First-principles data

With HSE06, we obtain for a neutral Pd vacancy (5-fold site) in CaPd2GeSi (P4/nmm) (30-atom cell, from the pure elements) (remark: doubtful: it includes the strain energy of another functional's geometry) a formation energy E<sub>f</sub> of 1.87 eV.
With r²SCAN+rVV10, we obtain for Ti<sub>3</sub>Ga (No. 59) a density of states within about 0.2 eV of the Fermi energy of 0.760 states/eV per atom.
Calculations on Hg substituting for Al (site 1 of 3) in MgLa2Zn3Al4 (C222) (1 in 12) with optB86b-vdW yield a density of states within about 0.4 eV of the Fermi energy of 0.367 states/eV per atom.
With LDA, we obtain for a freestanding sheet of HfVS<sub>2</sub>Te<sub>2</sub> (No. 10) (layer count 1) a density of states within about 0.2 eV of the Fermi energy of 0.685 states/eV per atom, a spin polarization near E<sub>F</sub> of 58.70 % and a highest spin moment of any atom of 1.047 μB.
Calculations on Nb<sub>3</sub>CoC<sub>4</sub> (No. 221) with PET-OMat-S (machine-learned potential) yield an E<sub>form</sub> of -0.13 eV/atom.
Calculations on the SrLa<sub>4</sub>Se<sub>5</sub>(001) surface (No. 139) (15.1 Å thick film) with HSE06 yield a vacuum work function of 2.43 eV.
Calculations on CuAu-type NiPt with PBEsol+DMFT yield a max. long-lived d moment (PM state) of 0.322 μB and a largest instantaneous d-electron local moment of 1.065 μB.
With r²SCAN+rVV10, we obtain for the (100) surface of Fe2CoNi3 (Cmmm) (5.2 Å film) a vacuum work function of 4.67 eV.
Calculations on ordered Ba<sub>2</sub>HgAs<sub>1.5</sub>P<sub>0.5</sub> (No. 8) with HSE06 yield an E<sub>form</sub> of -1.02 eV/atom.
With r²SCAN+D3(BJ), we obtain for the ordered Mg<sub>0.4</sub>Cd<sub>0.2</sub>Zn<sub>0.4</sub>Se(100) surface (No. 44) (4.1 Å thick film) (remark: doubtful: it includes the strain energy of another functional's geometry) a surface energy per unit area of 0.48 J m⁻².
Calculations on a sheet of GaBNP with SCAN+rVV10 yield a computed widest band gap in the vicinity of the Fermi level of 1.651 eV and a computed occupied-unoccupied gap of 1.651 eV.
With SevenNet-0 (machine-learned potential), we obtain for a Ge dopant on a Ti site in B11 TiAu (No. 129) (on 1 of 16 sublattice sites) an energy of substitution of 0.76 eV.